First-principles data

With r2SCAN+rVV10, we obtain for the reaction Sr-O + NH3 → Sr-NH2 + H-O of one molecule with one Sr-O bond in a-SrTiO3 (at one 2.41 Å bond picked for a low transition state, with the attacked Sr bonded to 7 O, and the leaving O to 2 Ti and 1 Sr at angles of 106° and 159° to the bond, with the molecule beside it, before it reacts) (remark: a learned potential made the glass; other bonds change too) a Sr–O distance for the scissile bond (attacked to departing atom) of 2.46 Å, an internuclear distance r between the attacked strontium and the nitrogen of the attacking molecule of 3.60 Å, a N(molecule)–H(transferred) distance of 1.03 Å and a separation between the departing oxygen and the hydrogen being transferred of 1.89 Å.